{"formula": "CoNiAsP", "sg": "P-3m1, No. 164", "case": "4 + 4 superlattice", "xc": "r2SCAN meta-GGA", "cell volume per atom [A^3/atom]": 12.9}
{"formula": "Nb6InPt", "sg": "Pm-3", "case": "1 + 1 superlattice", "xc": "DFT (PBEsol)", "cell volume per atom [A^3/atom]": 17.5}
{"formula": "Ga3SbPAs", "sg": "Pm, No. 6", "case": "2 + 2 superlattice", "xc": "PET-OMat-S (machine-learned potential)", "cell volume per atom [A^3/atom]": 24.7}
{"formula": "WMoSeSTe2", "sg": "P3m1, No. 156", "case": "1 + 1 superlattice", "xc": "DFT-LDA", "cell volume per atom [A^3/atom]": 20.7}